Computed values

ordered Cd0.9375Zn0.0625SeS (R3, #146); r²SCAN; density: 5.36 g/cm³; energy above competing phases: 87 meV/atom; cohesive energy: 2.65 eV/atom